DFT results

Compound & Case & Method & Remark & log10 of the reactive sticking probability at 300 °C, assuming no blocking by the layer \\
\hline
reaction MoH2Cp2* → MoHCp2* + H* on Mo(321) precovered with 10.8 NH per nm² & 1.67 nm² surface supercell & harmonic transition-state theory on RPBE//rev-vdW-DF2 & no saddle, as the path falls straight to the products; may be too fast, as any rise to the separated fragments isn't counted & -28.1 \\